Computed values

Within LDA, trigonal HfNb₂Ir₉ in P3̄m1 is found to have a volume of 14.5 Å³/atom. Within PET-OMat-S (machine-learned potential), hexagonal Zr₄ZnInC₂ in P6̄m2 is found to have a volume of 17.8 Å³/atom.